{"compound": "ordered Sn₀.₁₂₅Ge₀.₁₂₅Si₀.₇₅", "space_group": "No. 8", "system": "+1.6% biaxial strain in the (010) plane, other dimensions held", "method": "PBE", "theoretical VBM–CBM gap [eV]": 0.27}
{"compound": "MnCo₃", "space_group": "No. 166", "system": "-0.5% biaxial strain in the (0001) plane", "method": "PBE", "theoretical VBM–CBM gap [eV]": 0.00}